Relaxed structures from a DFT study of a neutral Y atom on Al's site in clean AlN(10-10)

They can include metastable forms and reference structures, such as a clean host or a free molecule. Learned potentials proposed many of the starting structures, and made any amorphous part.

A slab (Al79H16N80Y), relaxed in r2SCAN+rVV10 with the first 48 atoms held:
176
Lattice="12.4152 0 0 0 9.9456 0 0 0 25" pbc="T T F"
H 0 4.48 6
H 3.104 4.48 6
H 6.208 4.48 6
H 9.311 4.48 6
H 0 9.453 6
H 3.104 9.453 6
H 6.208 9.453 6
H 9.311 9.453 6
H 0 2.213 6.542
H 3.104 2.213 6.542
H 6.208 2.213 6.542
H 9.311 2.213 6.542
H 0 7.186 6.542
H 3.104 7.186 6.542
H 6.208 7.186 6.542
H 9.311 7.186 6.542
Al 0 0 7.501
Al 3.104 0 7.501
Al 6.208 0 7.501
Al 9.311 0 7.501
N 0 1.898 7.501
N 3.104 1.898 7.501
N 6.208 1.898 7.501
N 9.311 1.898 7.501
Al 0 4.973 7.501
Al 3.104 4.973 7.501
Al 6.208 4.973 7.501
Al 9.311 4.973 7.501
N 0 6.871 7.501
N 3.104 6.871 7.501
N 6.208 6.871 7.501
N 9.311 6.871 7.501
Al 1.552 2.486 8.397
Al 4.656 2.486 8.397
Al 7.76 2.486 8.397
Al 10.863 2.486 8.397
N 1.552 4.385 8.397
N 4.656 4.385 8.397
N 7.76 4.385 8.397
N 10.863 4.385 8.397
Al 1.552 7.459 8.397
Al 4.656 7.459 8.397
Al 7.76 7.459 8.397
Al 10.863 7.459 8.397
N 1.552 9.357 8.397
N 4.656 9.357 8.397
N 7.76 9.357 8.397
N 10.863 9.357 8.397
N 1.553 1.88 10.175
N 4.656 1.88 10.175
N 7.758 1.88 10.175
N 10.863 1.88 10.176
Al 1.553 4.949 10.184
Al 4.656 4.949 10.184
Al 7.759 4.949 10.184
Al 10.863 4.949 10.184
N 1.552 6.852 10.175
N 4.656 6.852 10.175
N 7.759 6.852 10.175
N 10.863 6.853 10.176
Al 1.552 9.922 10.183
Al 4.656 9.922 10.183
Al 7.759 9.922 10.183
Al 10.863 9.922 10.183
Al 0.002 2.471 11.079
Al 3.105 2.471 11.081
Al 6.206 2.471 11.082
Al 9.31 2.471 11.079
N 0.001 4.367 11.089
N 3.104 4.367 11.09
N 6.207 4.367 11.09
N 9.311 4.367 11.089
Al 0 7.443 11.079
Al 3.104 7.443 11.08
Al 6.207 7.443 11.08
Al 9.311 7.443 11.079
N 0 9.339 11.088
N 3.104 9.339 11.088
N 6.207 9.339 11.088
N 9.311 9.339 11.088
N 0.004 1.88 12.869
N 3.107 1.879 12.872
N 6.205 1.879 12.872
N 9.308 1.88 12.869
Al 0.002 4.952 12.881
Al 3.106 4.952 12.882
Al 6.206 4.951 12.882
Al 9.309 4.952 12.881
N 0.001 6.852 12.871
N 3.104 6.852 12.872
N 6.207 6.852 12.872
N 9.31 6.852 12.871
Al 0.001 9.926 12.878
Al 3.105 9.926 12.878
Al 6.207 9.926 12.878
Al 9.31 9.926 12.878
Al 1.558 2.472 13.765
Al 4.656 2.469 13.774
Al 7.754 2.472 13.765
Al 10.863 2.472 13.752
N 1.554 4.368 13.778
N 4.656 4.365 13.78
N 7.757 4.368 13.778
N 10.863 4.367 13.774
Al 1.553 7.443 13.763
Al 4.656 7.444 13.762
Al 7.758 7.443 13.763
Al 10.863 7.443 13.759
N 1.552 9.339 13.773
N 4.656 9.339 13.773
N 7.759 9.339 13.773
N 10.863 9.338 13.771
N 10.863 1.874 15.543
N 1.562 1.884 15.56
N 4.656 1.876 15.571
N 7.749 1.884 15.56
Al 1.558 4.939 15.585
Al 4.656 4.942 15.586
Al 7.753 4.939 15.585
Al 10.863 4.945 15.578
N 1.552 6.845 15.561
N 4.656 6.846 15.558
N 7.76 6.845 15.561
N 10.863 6.85 15.558
Al 1.554 9.927 15.573
Al 4.656 9.922 15.575
Al 7.757 9.927 15.573
Al 10.863 9.917 15.573
Al 9.314 2.476 16.399
Al 12.412 2.476 16.399
Al 3.105 7.445 16.416
Al 6.207 7.445 16.416
Al 0.001 7.457 16.412
Al 9.31 7.457 16.412
Al 3.122 2.484 16.464
Al 6.189 2.484 16.464
N 0 4.364 16.462
N 3.109 4.375 16.478
N 6.202 4.374 16.478
N 9.312 4.364 16.462
N 0.002 9.343 16.457
N 3.105 9.33 16.45
N 6.207 9.33 16.45
N 9.309 9.343 16.457
N 3.025 1.838 18.247
N 6.286 1.838 18.247
N 9.341 1.853 18.236
N 12.385 1.853 18.236
N 9.313 6.829 18.249
N 12.413 6.829 18.249
Al 3.133 4.926 18.35
Al 6.178 4.926 18.35
Al 9.313 4.938 18.332
Al 12.414 4.938 18.332
N 3.114 6.849 18.263
N 6.197 6.849 18.263
Al 3.066 9.905 18.296
Al 6.245 9.905 18.296
Al 9.316 9.901 18.334
Al 12.411 9.901 18.334
Al 1.507 2.615 18.838
Al 7.805 2.615 18.838
Al 10.863 2.612 18.886
Al 1.549 7.561 18.892
Al 4.656 7.62 18.903
Al 7.763 7.561 18.892
Al 10.863 7.567 18.892
N 1.554 4.358 19.11
N 7.757 4.358 19.11
N 10.863 4.358 19.109
N 1.543 9.306 19.111
N 7.769 9.306 19.111
N 10.863 9.313 19.105
N 4.656 9.4 19.121
N 4.656 4.384 19.182
Y 4.656 2.343 19.649

A slab (Al79H16N80Y), relaxed in r2SCAN+rVV10 with the first 48 atoms held:
176
Lattice="12.4152 0 0 0 9.9456 0 0 0 25" pbc="T T F"
H 0 4.48 6
H 3.104 4.48 6
H 6.208 4.48 6
H 9.311 4.48 6
H 0 9.453 6
H 3.104 9.453 6
H 6.208 9.453 6
H 9.311 9.453 6
H 0 2.213 6.542
H 3.104 2.213 6.542
H 6.208 2.213 6.542
H 9.311 2.213 6.542
H 0 7.186 6.542
H 3.104 7.186 6.542
H 6.208 7.186 6.542
H 9.311 7.186 6.542
Al 0 0 7.501
Al 3.104 0 7.501
Al 6.208 0 7.501
Al 9.311 0 7.501
N 0 1.898 7.501
N 3.104 1.898 7.501
N 6.208 1.898 7.501
N 9.311 1.898 7.501
Al 0 4.973 7.501
Al 3.104 4.973 7.501
Al 6.208 4.973 7.501
Al 9.311 4.973 7.501
N 0 6.871 7.501
N 3.104 6.871 7.501
N 6.208 6.871 7.501
N 9.311 6.871 7.501
Al 1.552 2.486 8.397
Al 4.656 2.486 8.397
Al 7.76 2.486 8.397
Al 10.863 2.486 8.397
N 1.552 4.385 8.397
N 4.656 4.385 8.397
N 7.76 4.385 8.397
N 10.863 4.385 8.397
Al 1.552 7.459 8.397
Al 4.656 7.459 8.397
Al 7.76 7.459 8.397
Al 10.863 7.459 8.397
N 1.552 9.357 8.397
N 4.656 9.357 8.397
N 7.76 9.357 8.397
N 10.863 9.357 8.397
N 1.552 1.88 10.177
N 4.655 1.88 10.177
N 7.76 1.88 10.177
N 10.863 1.88 10.177
Al 1.552 4.949 10.183
Al 4.655 4.949 10.183
Al 7.76 4.948 10.183
Al 10.863 4.949 10.183
N 1.553 6.853 10.175
N 4.655 6.853 10.175
N 7.76 6.852 10.174
N 10.863 6.852 10.174
Al 1.552 9.922 10.184
Al 4.656 9.922 10.184
Al 7.761 9.923 10.184
Al 10.862 9.923 10.184
Al 0.001 2.471 11.082
Al 3.104 2.47 11.083
Al 6.207 2.471 11.082
Al 9.311 2.469 11.085
N 0 4.366 11.087
N 3.104 4.367 11.089
N 6.208 4.366 11.087
N 9.311 4.365 11.088
Al 0 7.444 11.078
Al 3.104 7.444 11.08
Al 6.208 7.444 11.078
Al 9.311 7.444 11.077
N 3.104 9.34 11.089
N 6.21 9.34 11.085
N 9.311 9.341 11.093
N 12.413 9.34 11.085
N 0.002 1.881 12.876
N 3.104 1.879 12.877
N 6.206 1.881 12.876
N 9.311 1.878 12.88
Al 0 4.952 12.876
Al 3.104 4.955 12.88
Al 6.208 4.952 12.876
Al 9.311 4.951 12.877
N 0 6.851 12.866
N 3.104 6.855 12.873
N 6.208 6.851 12.866
N 9.311 6.852 12.865
Al 3.104 9.924 12.882
Al 6.211 9.927 12.875
Al 9.311 9.924 12.888
Al 12.412 9.927 12.875
Al 1.554 2.471 13.771
Al 4.653 2.471 13.771
Al 7.756 2.468 13.77
Al 10.866 2.468 13.77
N 1.551 4.365 13.772
N 4.656 4.365 13.772
N 7.759 4.363 13.77
N 10.863 4.363 13.77
Al 1.549 7.448 13.762
Al 4.659 7.448 13.762
Al 7.76 7.444 13.756
Al 10.863 7.444 13.756
N 1.542 9.343 13.765
N 4.666 9.343 13.765
N 7.755 9.34 13.78
N 10.868 9.34 13.78
N 7.759 6.849 15.545
N 10.864 6.849 15.545
N 1.565 1.882 15.578
N 4.643 1.882 15.578
N 7.755 1.871 15.573
N 10.868 1.871 15.573
Al 7.759 4.944 15.569
Al 10.864 4.944 15.569
Al 1.542 4.953 15.569
Al 4.666 4.953 15.569
N 1.541 6.849 15.556
N 4.667 6.849 15.556
Al 1.555 9.919 15.572
Al 4.653 9.919 15.572
Al 7.751 9.912 15.59
Al 10.872 9.912 15.59
Al 0.009 2.455 16.437
Al 3.104 2.517 16.445
Al 6.199 2.455 16.437
Al 9.311 2.488 16.418
N 3.104 4.405 16.45
Al 9.311 7.438 16.414
Al 3.104 7.458 16.406
Al 6.214 7.468 16.413
Al 12.409 7.468 16.413
N 3.104 9.313 16.375
N 9.311 9.327 16.444
N 6.21 4.341 16.451
N 12.413 4.341 16.451
N 9.311 4.371 16.452
N 0.015 9.357 16.5
N 6.193 9.357 16.5
N 9.311 1.851 18.238
N 6.295 6.804 18.192
N 12.328 6.804 18.192
N 0.056 1.85 18.32
N 6.152 1.85 18.32
N 3.104 2.127 18.346
Al 6.278 4.949 18.288
Al 9.311 4.911 18.336
Al 12.345 4.949 18.288
Al 3.104 5.003 18.292
N 9.311 6.811 18.257
N 3.104 6.909 18.255
Al 9.311 9.909 18.297
Al 6.229 9.854 18.431
Al 12.394 9.854 18.431
Y 3.104 9.831 18.609
Al 7.757 2.556 18.911
Al 10.865 2.555 18.911
Al 1.521 2.791 18.935
Al 4.687 2.791 18.935
Al 7.784 7.588 18.9
Al 10.839 7.588 18.899
Al 1.458 7.357 18.998
Al 4.749 7.357 18.998
N 7.769 4.303 19.101
N 10.854 4.303 19.101
N 1.52 4.551 19.117
N 4.688 4.551 19.117
N 7.815 9.332 19.111
N 10.808 9.332 19.111
N 1.3 9.062 19.418
N 4.908 9.062 19.418

A slab (Al79H16N80Y), relaxed in r2SCAN+rVV10 with the first 48 atoms held:
176
Lattice="12.4152 0 0 0 9.9456 0 0 0 25" pbc="T T F"
H 0 4.48 6
H 3.104 4.48 6
H 6.208 4.48 6
H 9.311 4.48 6
H 0 9.453 6
H 3.104 9.453 6
H 6.208 9.453 6
H 9.311 9.453 6
H 0 2.213 6.542
H 3.104 2.213 6.542
H 6.208 2.213 6.542
H 9.311 2.213 6.542
H 0 7.186 6.542
H 3.104 7.186 6.542
H 6.208 7.186 6.542
H 9.311 7.186 6.542
Al 0 0 7.501
Al 3.104 0 7.501
Al 6.208 0 7.501
Al 9.311 0 7.501
N 0 1.898 7.501
N 3.104 1.898 7.501
N 6.208 1.898 7.501
N 9.311 1.898 7.501
Al 0 4.973 7.501
Al 3.104 4.973 7.501
Al 6.208 4.973 7.501
Al 9.311 4.973 7.501
N 0 6.871 7.501
N 3.104 6.871 7.501
N 6.208 6.871 7.501
N 9.311 6.871 7.501
Al 1.552 2.486 8.397
Al 4.656 2.486 8.397
Al 7.76 2.486 8.397
Al 10.863 2.486 8.397
N 1.552 4.385 8.397
N 4.656 4.385 8.397
N 7.76 4.385 8.397
N 10.863 4.385 8.397
Al 1.552 7.459 8.397
Al 4.656 7.459 8.397
Al 7.76 7.459 8.397
Al 10.863 7.459 8.397
N 1.552 9.357 8.397
N 4.656 9.357 8.397
N 7.76 9.357 8.397
N 10.863 9.357 8.397
N 1.552 1.88 10.175
N 4.656 1.88 10.175
N 7.765 1.878 10.17
N 10.858 1.878 10.17
Al 1.552 4.95 10.184
Al 4.655 4.95 10.184
Al 7.761 4.95 10.184
Al 10.862 4.95 10.184
N 1.552 6.853 10.177
N 4.655 6.853 10.177
N 7.761 6.853 10.176
N 10.862 6.853 10.176
Al 1.551 9.921 10.185
Al 4.656 9.921 10.185
Al 7.761 9.921 10.185
Al 10.862 9.921 10.185
Al 3.104 2.469 11.082
Al 6.215 2.473 11.067
Al 9.311 2.468 11.083
Al 12.408 2.473 11.067
N -0.001 4.369 11.088
N 3.104 4.365 11.091
N 6.209 4.369 11.088
N 9.311 4.366 11.092
Al -0.001 7.442 11.082
Al 3.104 7.444 11.083
Al 6.209 7.442 11.082
Al 9.311 7.443 11.083
N 3.104 9.341 11.093
N 6.209 9.337 11.09
N 9.311 9.339 11.096
N 12.414 9.337 11.09
N 6.228 1.88 12.843
N 12.395 1.88 12.843
N 3.104 1.886 12.881
N 9.311 1.876 12.876
Al 3.104 4.949 12.884
Al 9.311 4.949 12.883
Al 6.212 4.951 12.88
Al 12.411 4.951 12.88
N 3.104 6.847 12.875
N 6.211 6.849 12.875
N 12.411 6.849 12.875
N 9.311 6.852 12.877
Al 3.104 9.929 12.886
Al 6.21 9.929 12.879
Al 9.311 9.924 12.889
Al 12.413 9.929 12.879
Al 1.521 2.473 13.742
Al 4.687 2.473 13.742
Al 7.761 2.463 13.771
Al 10.861 2.463 13.771
N 1.548 4.376 13.783
N 4.659 4.376 13.783
N 7.761 4.361 13.78
N 10.862 4.361 13.78
Al 1.551 7.443 13.76
Al 4.657 7.443 13.76
Al 7.76 7.444 13.769
Al 10.863 7.444 13.769
N 1.552 9.327 13.769
N 4.655 9.327 13.769
N 7.757 9.341 13.789
N 10.866 9.341 13.789
N 1.372 1.808 15.469
N 4.835 1.808 15.469
N 7.787 1.873 15.58
N 10.836 1.873 15.58
Al 7.762 4.941 15.581
Al 10.861 4.941 15.581
Al 1.552 4.991 15.582
Al 4.656 4.991 15.582
N 7.762 6.842 15.565
N 10.86 6.842 15.565
N 1.549 6.906 15.575
N 4.659 6.906 15.575
Al 1.504 9.883 15.574
Al 4.703 9.883 15.574
Al 7.765 9.915 15.599
Al 10.858 9.915 15.599
Al 6.246 2.479 16.436
Al 9.311 2.486 16.438
Al 12.377 2.479 16.436
Al 9.311 7.439 16.431
Al 6.224 7.452 16.438
Al 12.399 7.452 16.438
N 0.003 4.367 16.462
N 6.205 4.367 16.462
N 9.311 4.369 16.473
N 3.104 4.525 16.476
Al 3.104 7.508 16.461
N 6.227 9.326 16.503
N 9.311 9.322 16.475
N 12.395 9.326 16.503
N 3.104 9.466 16.544
Y 3.104 2.318 16.645
N 0.045 1.848 18.316
N 6.162 1.848 18.316
N 9.311 1.835 18.269
Al 6.221 4.908 18.326
Al 9.311 4.909 18.35
Al 12.402 4.908 18.326
Al 3.104 4.963 18.347
N 3.104 6.848 18.287
N 6.233 6.799 18.262
N 9.311 6.81 18.276
N 12.39 6.799 18.262
Al 9.311 9.884 18.344
Al 0.01 9.877 18.38
Al 6.198 9.877 18.38
Al 3.104 9.849 18.628
N 3.104 1.763 18.895
Al 7.758 2.56 18.917
Al 10.865 2.56 18.917
Al 1.524 7.496 18.94
Al 4.684 7.496 18.94
Al 7.766 7.561 18.916
Al 10.857 7.561 18.916
N 7.759 4.309 19.11
N 10.864 4.309 19.11
N 1.549 4.367 19.113
N 4.659 4.367 19.113
N 7.766 9.309 19.125
N 10.856 9.309 19.125
Al 1.518 2.603 19.176
Al 4.689 2.603 19.176
N 1.504 9.227 19.206
N 4.704 9.227 19.206

A slab (Al79H16N80Y), relaxed in r2SCAN+rVV10 with the first 48 atoms held:
176
Lattice="12.4152 0 0 0 9.9456 0 0 0 25" pbc="T T F"
H 0 4.48 6
H 3.104 4.48 6
H 6.208 4.48 6
H 9.311 4.48 6
H 0 9.453 6
H 3.104 9.453 6
H 6.208 9.453 6
H 9.311 9.453 6
H 0 2.213 6.542
H 3.104 2.213 6.542
H 6.208 2.213 6.542
H 9.311 2.213 6.542
H 0 7.186 6.542
H 3.104 7.186 6.542
H 6.208 7.186 6.542
H 9.311 7.186 6.542
Al 0 0 7.501
Al 3.104 0 7.501
Al 6.208 0 7.501
Al 9.311 0 7.501
N 0 1.898 7.501
N 3.104 1.898 7.501
N 6.208 1.898 7.501
N 9.311 1.898 7.501
Al 0 4.973 7.501
Al 3.104 4.973 7.501
Al 6.208 4.973 7.501
Al 9.311 4.973 7.501
N 0 6.871 7.501
N 3.104 6.871 7.501
N 6.208 6.871 7.501
N 9.311 6.871 7.501
Al 1.552 2.486 8.397
Al 4.656 2.486 8.397
Al 7.76 2.486 8.397
Al 10.863 2.486 8.397
N 1.552 4.385 8.397
N 4.656 4.385 8.397
N 7.76 4.385 8.397
N 10.863 4.385 8.397
Al 1.552 7.459 8.397
Al 4.656 7.459 8.397
Al 7.76 7.459 8.397
Al 10.863 7.459 8.397
N 1.552 9.357 8.397
N 4.656 9.357 8.397
N 7.76 9.357 8.397
N 10.863 9.357 8.397
N 1.548 1.883 10.178
N 4.656 1.879 10.178
N 7.764 1.883 10.178
N 10.863 1.88 10.179
Al 1.549 4.948 10.184
Al 4.656 4.95 10.186
Al 7.762 4.948 10.184
Al 10.863 4.949 10.186
N 1.547 6.85 10.174
N 7.765 6.85 10.174
N 4.656 6.855 10.18
N 10.863 6.853 10.177
Al 1.539 9.926 10.174
Al 4.656 9.92 10.18
Al 7.773 9.926 10.174
Al 10.863 9.921 10.188
Al 3.103 2.47 11.082
Al 6.209 2.47 11.082
Al 9.313 2.471 11.088
Al 12.414 2.471 11.088
N 3.102 4.364 11.089
N 6.209 4.364 11.089
N 9.313 4.367 11.096
N 12.414 4.367 11.096
Al 3.096 7.447 11.077
Al 6.215 7.447 11.077
Al 9.313 7.442 11.085
Al 12.414 7.442 11.085
N 3.082 9.342 11.055
N 6.229 9.341 11.055
N 9.314 9.339 11.098
N 12.413 9.339 11.098
Al 3.09 9.923 12.836
Al 6.221 9.923 12.835
N -0.001 1.876 12.882
N 3.11 1.886 12.883
N 6.202 1.886 12.883
N 9.312 1.876 12.882
Al 3.087 4.957 12.877
Al 6.224 4.957 12.877
Al 9.313 4.952 12.888
Al 12.413 4.952 12.888
N 3.079 6.843 12.867
N 6.232 6.842 12.867
N 9.315 6.854 12.879
N 12.412 6.854 12.879
Al 9.314 9.923 12.891
Al 12.412 9.923 12.891
N 4.656 9.264 13.567
Al 4.656 7.407 13.723
Al 1.552 2.462 13.778
Al 4.656 2.537 13.763
Al 7.76 2.462 13.778
Al 10.863 2.471 13.777
N 1.548 4.356 13.786
N 4.656 4.431 13.773
N 7.763 4.356 13.786
N 10.863 4.366 13.788
Al 1.546 7.446 13.777
Al 7.766 7.446 13.777
Al 10.863 7.44 13.781
N 1.556 9.348 13.8
N 7.756 9.348 13.8
N 10.863 9.338 13.796
N 1.557 1.88 15.588
N 7.755 1.88 15.588
N 10.863 1.878 15.575
N 4.656 2.118 15.591
Al 1.524 4.948 15.585
Al 7.788 4.948 15.585
Al 10.863 4.94 15.598
Al 4.656 4.968 15.601
N 1.514 6.83 15.561
N 7.798 6.829 15.562
N 10.863 6.842 15.58
N 4.656 6.934 15.599
Al 1.482 9.909 15.626
Al 7.829 9.909 15.626
Al 10.863 9.922 15.604
Y 4.656 9.849 15.669
Al 9.317 2.476 16.449
Al 12.41 2.476 16.449
Al 9.323 7.457 16.449
Al 12.403 7.457 16.449
Al 3.079 2.572 16.454
Al 6.233 2.572 16.454
N 9.318 4.358 16.485
N 12.409 4.358 16.485
N 3.081 4.451 16.498
N 6.23 4.451 16.498
Al 3.032 7.377 16.494
Al 6.28 7.377 16.494
N 9.357 9.339 16.511
N 12.37 9.339 16.511
N 2.846 9.218 16.647
N 6.466 9.217 16.648
N 3.088 1.848 18.27
N 6.223 1.848 18.27
N 9.319 1.846 18.288
N 12.407 1.846 18.288
N 0.007 6.829 18.286
N 9.305 6.829 18.286
Al 0.003 4.927 18.36
Al 3.097 4.927 18.401
Al 6.214 4.927 18.401
Al 9.308 4.927 18.36
N 3.093 6.817 18.352
N 6.218 6.816 18.352
Al 3.03 9.894 18.431
Al 6.281 9.894 18.431
Al 9.324 9.892 18.402
Al 12.402 9.892 18.402
Al 1.54 2.581 18.939
Al 4.656 2.559 18.914
Al 7.771 2.581 18.939
Al 10.863 2.599 18.932
Al 4.656 7.585 18.926
Al 10.863 7.556 18.94
Al 1.538 7.587 18.968
Al 7.773 7.587 18.968
N 1.542 4.327 19.14
N 4.656 4.306 19.119
N 7.769 4.327 19.14
N 10.863 4.349 19.124
N 4.656 9.346 19.081
N 10.863 9.299 19.168
N 1.508 9.328 19.263
N 7.803 9.328 19.264

A slab (Al79H16N80Y), relaxed in r2SCAN+rVV10 with the first 48 atoms held:
176
Lattice="12.4152 0 0 0 9.9456 0 0 0 25" pbc="T T F"
H 0 4.48 6
H 3.104 4.48 6
H 6.208 4.48 6
H 9.311 4.48 6
H 0 9.453 6
H 3.104 9.453 6
H 6.208 9.453 6
H 9.311 9.453 6
H 0 2.213 6.542
H 3.104 2.213 6.542
H 6.208 2.213 6.542
H 9.311 2.213 6.542
H 0 7.186 6.542
H 3.104 7.186 6.542
H 6.208 7.186 6.542
H 9.311 7.186 6.542
Al 0 0 7.501
Al 3.104 0 7.501
Al 6.208 0 7.501
Al 9.311 0 7.501
N 0 1.898 7.501
N 3.104 1.898 7.501
N 6.208 1.898 7.501
N 9.311 1.898 7.501
Al 0 4.973 7.501
Al 3.104 4.973 7.501
Al 6.208 4.973 7.501
Al 9.311 4.973 7.501
N 0 6.871 7.501
N 3.104 6.871 7.501
N 6.208 6.871 7.501
N 9.311 6.871 7.501
Al 1.552 2.486 8.397
Al 4.656 2.486 8.397
Al 7.76 2.486 8.397
Al 10.863 2.486 8.397
N 1.552 4.385 8.397
N 4.656 4.385 8.397
N 7.76 4.385 8.397
N 10.863 4.385 8.397
Al 1.552 7.459 8.397
Al 4.656 7.459 8.397
Al 7.76 7.459 8.397
Al 10.863 7.459 8.397
N 1.552 9.357 8.397
N 4.656 9.357 8.397
N 7.76 9.357 8.397
N 10.863 9.357 8.397
N 1.559 1.891 10.19
N 4.649 1.891 10.19
N 7.759 1.878 10.182
N 10.864 1.878 10.182
Al 7.761 4.949 10.19
Al 10.862 4.949 10.19
Al 1.535 4.953 10.183
Al 4.673 4.953 10.183
N 1.527 6.84 10.173
N 4.681 6.84 10.173
N 7.762 6.855 10.18
N 10.861 6.855 10.18
Al 1.54 9.923 10.155
Al 4.668 9.923 10.155
Al 7.761 9.92 10.191
Al 10.862 9.92 10.191
N 3.104 9.254 10.88
Al 3.104 7.397 11.043
Al 3.104 2.546 11.083
Al 6.209 2.464 11.098
Al 9.311 2.471 11.091
Al 12.414 2.464 11.098
N 3.104 4.436 11.091
N 6.213 4.358 11.104
N 9.311 4.367 11.102
N 12.41 4.358 11.104
Al 6.213 7.445 11.096
Al 9.311 7.44 11.096
Al 12.41 7.445 11.096
N 0.003 9.35 11.12
N 6.205 9.35 11.12
N 9.311 9.339 11.104
N 0.002 1.884 12.902
N 6.206 1.884 12.902
N 9.311 1.884 12.887
N 3.104 2.122 12.902
Al 9.311 4.947 12.9
Al 3.104 4.973 12.909
Al 6.232 4.955 12.894
Al 12.39 4.955 12.894
N 6.241 6.836 12.881
N 9.311 6.844 12.89
N 12.382 6.836 12.881
N 3.104 6.934 12.91
Y 3.104 9.862 12.944
Al 6.278 9.919 12.932
Al 9.311 9.931 12.898
Al 12.345 9.919 12.932
Al 1.53 2.547 13.807
Al 4.678 2.547 13.807
Al 7.766 2.469 13.797
Al 10.857 2.469 13.797
N 1.53 4.436 13.818
N 4.677 4.436 13.818
N 7.767 4.36 13.807
N 10.856 4.36 13.807
Al 1.485 7.388 13.838
Al 4.722 7.388 13.838
Al 7.774 7.445 13.795
Al 10.849 7.445 13.795
N 7.81 9.338 13.821
N 10.813 9.338 13.821
N 1.307 9.239 13.958
N 4.901 9.239 13.958
N 1.544 1.878 15.594
N 4.664 1.878 15.594
N 7.764 1.871 15.598
N 10.859 1.871 15.598
Al 1.545 4.946 15.642
Al 4.663 4.946 15.642
Al 7.762 4.942 15.614
Al 10.861 4.942 15.614
N 1.544 6.833 15.642
N 4.663 6.833 15.642
N 7.761 6.849 15.598
N 10.862 6.849 15.598
Al 7.773 9.91 15.632
Al 10.85 9.91 15.632
Al 1.492 9.908 15.681
Al 4.716 9.908 15.681
Al 3.104 2.469 16.457
Al 6.217 2.476 16.468
Al 9.311 2.478 16.465
Al 12.405 2.476 16.468
N 3.104 4.353 16.499
N 6.218 4.359 16.506
N 9.311 4.365 16.5
N 12.405 4.359 16.506
Al 3.104 7.454 16.47
Al 6.221 7.455 16.482
Al 9.311 7.45 16.469
Al 12.402 7.455 16.482
N 3.104 9.347 16.493
N 9.311 9.334 16.529
N 6.249 9.339 16.569
N 12.374 9.339 16.569
N 3.104 1.848 18.299
N 9.311 1.849 18.306
N 6.211 1.851 18.312
N 12.412 1.851 18.312
N 3.104 6.825 18.308
N 6.215 6.822 18.318
N 9.311 6.825 18.306
N 12.407 6.822 18.318
Al 3.104 4.924 18.376
Al 6.213 4.924 18.384
Al 9.311 4.926 18.378
Al 12.41 4.924 18.383
Al 3.104 9.896 18.388
Al 6.224 9.897 18.422
Al 9.311 9.893 18.408
Al 12.399 9.897 18.422
Al 1.552 2.592 18.942
Al 4.655 2.592 18.942
Al 7.763 2.593 18.952
Al 10.86 2.592 18.952
Al 1.55 7.561 18.951
Al 4.658 7.561 18.951
Al 7.765 7.564 18.966
Al 10.858 7.564 18.966
N 1.552 4.341 19.14
N 4.656 4.341 19.14
N 7.763 4.341 19.15
N 10.86 4.341 19.15
N 1.553 9.311 19.154
N 4.655 9.311 19.154
N 7.769 9.311 19.197
N 10.854 9.311 19.197
